First-principles data

PBEsol on HSE06 geometries predicts that a nearest-neighbor Li_Ga–H_i pair in wurtzite gallium nitride (charge +1, spin 1, about Cs symmetry, nucleus: Ga with 4 N at 1.91 to 1.96 Å, 3.84 Å from the atom with the most spin, mean of 2 alike) has a quadrupole coupling eQVzz/h of ⁶⁹Ga of -13.0 MHz and a net spin on the atom (in its Voronoi cell) of 0.001 electrons.